Calculated properties

Q: What does r²SCAN+rVV10 shifted to the HSE06 gap give for C12H6N4O2Zn (space group Pc)?
A: The photon energy hν at the 1 per micron onset of direct absorption is 3.14 eV, the calculated absorption onset energy minus bandgap is 0.05 eV, the photon energy hν at the 10 per micron onset of direct absorption is 3.39 eV, the coefficient of direct absorption for 589 nm light is 0.00 per μm and the photovoltaic efficiency limit of a 0.5 μm film from direct optical transitions is 3.1 %.

Task: estimate the r²SCAN+U result for Ba10CuRu4O20 (space group I4/m).
Answer: magnetization M 0.00 μ_B/atom